DFT results

Within DFT-r2SCAN, Mg3PdIn (C2/m) is found to have a shortest distance between two atoms of 2.659 Å.

Within DFT-r2SCAN, LaRuSn (No. 12) is found to have a shortest distance between two atoms of 2.619 Å.

ordered Ba0.5Sr1.5Zn (No. 12) was studied in DFT-r2SCAN, where its shortest distance between two atoms equals 2.582 Å.

Within DFT-HSE06, LuHOSe (No. 11) is found to have a shortest distance between two atoms of 0.972 Å.